Sr3Au2In7 (C2/m), (100) surface, 5.0 Å film; PET-MAD-S 1.6 (machine-learned potential); surface energy per unit area: 0.65 J m⁻²
LaPtSbO6 (P312), (11-20) surface, 5.3 Å film; r2SCAN; CBM depth below vacuum: 5.16 eV
Rb4I3BrF4 (Amm2); HSEsol; computed energy band gap: 2.69 eV
Ni8Cu2Au (C2/m); PBEsol; volume per atom: 11.2 Å3/atom
La2Pd3InSi4 (P-4m2); r²SCAN+SOC; electronic density of states near the Fermi level (within about 0.4 eV): 0.329 states/eV per atom
sodalite-type C4A3, Al-site Hg (HgAl), 1 of 12 replaced; LAK; total spin magnetic moment of the cell: 1 Bohr magnetons; maximum site-projected spin moment: 0.155 Bohr magnetons
Sc4C2SbP (P-6m2); r2SCAN; a-axis lattice constant: 3.419 Å; cell length c: 13.40 Å
Nb3Ni (Pm-3n), Ni-site Fe (FeNi), 1 of 8 replaced; r2SCAN; a-axis lattice constant: 5.068 Å; average distance from the dopant site to its 12 nearest neighbors: 2.819 Å; relative change in mean atomic volume: -0.075 %
Mg2Sc3Pd4 (P-3m1); HSE06 (remark: doubtful: it includes the strain energy of another functional's geometry); ΔEf: -0.83 eV per atom
NiAgCu2In8 (C222), Cu-site Li (LiCu) (next to 8 In and 2 Ni), 1 of 6 replaced; r2SCAN; electronic density of states near the Fermi level (within about 0.4 eV): 0.381 states/eV per atom
Hg3STe2 (010) surface (Cmc2_1), film thickness 7.7 Å; LDA (remark: doubtful: it includes the strain energy of another functional's geometry); surface energy per unit area: 0.22 J m⁻²
YAuAgIn (110) surface (F-43m), film thickness 4.9 Å; HSE06; vacuum work function: 3.73 eV
Sn3Ge5Se5Te3 (Cm), neutral missing Se atom (VSe) (site 4 of 4), relative to the pure elements, supercell of 32 atoms; r²SCAN+rVV10; E_f: 2.45 eV
MnFePt2Ni4 (C2/m); PBEsol+DMFT; maximum PM-phase persistent d-shell moment: 3.571 Bohr magnetons; maximum instantaneous local moment of a d shell: 3.730 Bohr magnetons
Ba2TaN3 (C2/c), N-site C (CN) (site 1 of 4), 1 of 12 replaced; r²SCAN+D3(BJ)-ATM; total spin magnetic moment of the cell: 1 Bohr magnetons; maximum site-projected spin moment: 0.375 Bohr magnetons
AgIn3 (Pm-3m), In-site Mg (MgIn) (10-fold site), 1 of 18 replaced; MS0; substitution energy: -0.28 eV
Ba2Ag4Sn3Bi (P-4m2), Sb substituting for Sn (4-fold site), 1 in 12; PET-MAD-S 1.6 (machine-learned potential); substitution energy: -0.22 eV
dilithium peroxide (LiO) (Pnma), (001) facet, film thickness 12.3 Å; HSE06; CBM depth below vacuum: 0.99 eV
In2Te (Cmcm); PBEsol; volume per atom: 29.4 Å3/atom
ZnTiO3 (P-1), neutral Zn vacancy, 30-atom cell; HSE06; average displacement of first-nearest-neighbor atoms away from the defect site: 0.114 Å; maximum host-atom displacement Δr_max: 0.372 Å
silver thioaluminate (AgAlS2) (P3m1), Ag-site Li (LiAg), 1 of 9 replaced; HSE06; a-axis lattice constant: 3.520 Å; cell length c: 6.822 Å; average distance from the dopant site to its 4 nearest neighbors: 2.535 Å; relative change in mean atomic volume: -0.450 %
CoAlF6 (10-10) surface (R-3), film thickness 4.3 Å; r²SCAN+rVV10; total magnetic moment per atom: 0.50 μB/atom
ordered Mo0.5W0.5Pt2 (Pmmn); rSCAN; electronic density of states near the Fermi level (within about 0.4 eV): 0.540 states/eV per atom
Mg2Zn3SSe4 (R3m), Mg-site Cd (CdMg) (site 2 of 2), 1 of 8 replaced; HSEsol; computed largest energy gap near the Fermi level: 2.495 eV; computed energy separation between the highest filled and lowest empty states: 2.495 eV